| crystal | space group | system | functional | result |
|---|---|---|---|---|
| orthorhombic Sb₃AlO₄S₂ | Amm2, #38 | under 8 GPa | GGA-PBEsol | density ρ 6.158 g/cm^3; average distance from each atom to its closest neighbor 2.157 angstrom; average distance from the Al site to its 4 nearest neighbors 1.836 angstrom |
| GaN (gallium nitride) | - | - | PET-OMat-S (machine-learned potential) | min. optical phonon freq. at Γ (imag. as negative) 145.6 cm-1 |